| compound | space group | case | method | Bader charge of the Cr atom (defect charge +3) [e] | Bader charge of the Cr atom (defect charge +2) [e] | Bader charge of the Cr atom (defect charge +1) [e] |
|---|---|---|---|---|---|---|
| galena (PbS) | Fm3̄m | chromium in an interstitial position | r2SCAN+rVV10 | 1.24 | 1.10 | 0.94 |